First-principles data

PET-OMat-S (machine-learned potential) predicts that Pb2 S3 Se1 Sn2 [No. 47] (remark: doubtful: the cell and its end members may not have kept one structure) has an energy of mixing from Pb4S3Se and Sn4S3Se in the Pmmm structure of 9.928 meV/atom.